{"compound": "tetragonal P4mm PbZr0.5Ti0.5O3(001) ferroelectric capacitor with Au(001) electrodes under short-circuit boundary conditions", "system": "17 cation planes thick, ending in (Zr,Ti)O2, ordered alloy, fcc Au strained to fit the film, abrupt single-domain model, at the interface that the polarization points toward", "method": "r²SCAN+rVV10", "remark": "not checked against measurements", "number of contacts per unit area between film Zr and electrode Au atoms [per nm²]": 12.6, "shortest distance from a film zirconium atom to an electrode gold atom [angstrom]": 3.10, "average length of interfacial contacts between Zr atoms of the film and Au atoms of the electrode [angstrom]": 3.10, "number of contacts per unit area between film Ti and electrode Au atoms [per nm²]": 12.6, "shortest distance from a film titanium atom to an electrode gold atom [angstrom]": 3.12, "average length of interfacial contacts between Ti atoms of the film and Au atoms of the electrode [angstrom]": 3.12}